r²SCAN run on Pd4S [P-42_1c] finished: density = 10.19 g/cm³, energy above competing phases = -1 meV/atom, cohesive energy = 4.08 eV/atom, states at Fermi level = 0.49 per eV per atom [experimental value: density = 10.27 g/cm³ (single crystal, 298 K)]
r²SCAN+rVV10 run on YCa2Se3 [P-3m1] finished: density = 4.53 g/cm³, energy above competing phases = 10 meV/atom, cohesive energy = 5.04 eV/atom, states at Fermi level = 0.23 per eV per atom
r²SCAN+rVV10 run on Ga2SnTe [I-42d] finished: density = 5.43 g/cm³, energy above competing phases = 41 meV/atom, cohesive energy = 3.18 eV/atom
r²SCAN run on ZnCuLa [P-62m] finished: density = 7.09 g/cm³, energy above competing phases = 38 meV/atom, cohesive energy = 3.36 eV/atom, states at Fermi level = 0.82 per eV per atom
r²SCAN run on triclinic CaGe2O5 finished: density = 4.85 g/cm³, energy above competing phases = -11 meV/atom, cohesive energy = 5.29 eV/atom [experimental value: CaGe2O5 (phase not stated): density = 4.86 g/cm³]
r²SCAN run on RuFe [Pmma], spin-restricted finished: density = 11.08 g/cm³, cohesive energy = 5.12 eV/atom, states at Fermi level = 0.945 per eV per atom
r²SCAN+rVV10 run on GaCd2AgSe4 [I-42m] finished: density = 5.65 g/cm³, energy above competing phases = 2 meV/atom, cohesive energy = 3.08 eV/atom [experimental value: GaCd2AgSe4 (orthorhombic wurtzite superstructure): density = 5.763 g/cm³ (calculated from lattice parameters)]
r²SCAN+rVV10 run on MoBi24Sb7Te48 [Cm] finished: density = 7.07 g/cm³, energy above competing phases = 65 meV/atom, cohesive energy = 2.76 eV/atom
r²SCANh run on Sc17Cu18YO36 [P-3m1] finished: density = 4.63 g/cm³, energy above competing phases = 5 meV/atom
r²SCAN run on La2Si3 [P-1] finished: density = 4.98 g/cm³, energy above competing phases = 58 meV/atom, cohesive energy = 5.08 eV/atom, states at Fermi level = 0.46 per eV per atom
r²SCAN run on V9Ta4 [R-3m] finished: density = 10.10 g/cm³, energy above competing phases = 69 meV/atom, cohesive energy = 5.74 eV/atom, states at Fermi level = 0.97 per eV per atom
r²SCAN+rVV10 run on UTl3F7 [Cm] finished: density = 7.69 g/cm³, energy above competing phases = 37 meV/atom, cohesive energy = 4.63 eV/atom